First-principles data

## substrate-free ZrO2 film with a thickness of 6 cation layers, cut parallel to the (111) plane of the polar Pca21 crystal, polar axis c, with 1 × (OH⁻ added on the positive face and H⁺ added on the negative face), doped with 1 La for Zr and 1 interstitial H per 46 Å² cell, dopants in the outermost cation layer at the polarization's negative face
one-shot HSE06 on r2SCAN+rVV10 orbitals and geometries results
remark: the same calculation in r2SCAN+rVV10 missed its lab check
E_seg vs. slab center (negative favors segregation): -2.080 eV per La